Crystal  Case  Functional  Remark  Result
near-interfacial H_i defect in an a-HfO₂/a-In₃GaZn₂O₈ stack  3.0 Å into the amorphous In3GaZn2O8 from interface 1, bonded to 1 O at charge +1, bonded to 2 O at charge -1, Fermi level at the VBM of amorphous In3GaZn2O8, against H2 molecules  r²SCAN  one site in one model; not checked against measurements  ΔHf (q = +1) -1.87 eV
CNH2 adsorbed on Si-terminated C54-TiSi2(111)  -  r²SCAN+rVV10//rev-vdW-DF2  the same calculation in rev-vdW-DF2 missed its lab check  formation energy taking CH₄(g), NH₃(g) and H₂(g) as reference states 2.05 eV
Mo(HN(CH3)2)(NH2) adsorbed on Mo/N-terminated β-Mo2N(001)  -  rev-vdW-DF2  this method missed its lab check  E_f (vs. Mo(s), CH₄(g), NH₃(g), H₂(g)) 0.83 eV
NiCp adsorbed on Al/Ni-terminated NiAl(110) precovered with 3.7 I per nm²  lateral cell area: 1.64 nm²  rev-vdW-DF2  this method missed its lab check on clean surfaces  formation energy with Ni(s), CH₄(g) and H₂(g) as reference states 4.84 eV